Relaxed structures from a DFT study of the gas-phase ligand exchange ZrH2Cl2 + SiH4 → ZrH3Cl + SiH3Cl

They can include metastable forms and fragments. Learned potentials proposed many of the starting structures.

The reactants' complex (2 Cl, 6 H, 1 Si and 1 Zr atoms, singlet), relaxed in ωB97X-D3(BJ):
10
pbc="F F F"
Zr 1.257 0.14 0.352
Cl 2.952 0.327 -1.239
Cl 1.893 0.214 2.594
H 0.651 -1.586 0.131
H 0.286 1.69 0.129
Si -1.445 -0.161 -0.404
H -0.244 -0.027 -1.297
H -2.101 -1.465 -0.624
H -2.374 0.964 -0.627
H -0.875 -0.096 0.985
